First-principles data

Ir3Ru (space group Imm2) / PET-OMAD-S (machine-learned potential) / energy of mixing from Ru and Ir in the P63/mmc structure -40.09 meV/atom